| formula | system | theory | remark | log10 of the site-normalized backward rate constant in s⁻¹ at unit coverages, 300 °C |
|---|---|---|---|---|
| reaction RuO(cymene)* → RuO* + cymene* on Ru(10-15) | cymene: p-cymene | harmonic transition-state theory on RPBE//rev-vdW-DF2 | the path may not begin at the reactant's pose | 7.9 |